MACE-MPA-0 (machine-learned potential) predicts that MoPd4 [No. 166] has a bulk modulus of 172 GPa.

SevenNet-l3i5 (machine-learned potential) predicts that Sr2Ir4CuSb3 [No. 115] has a bulk modulus of 113 GPa.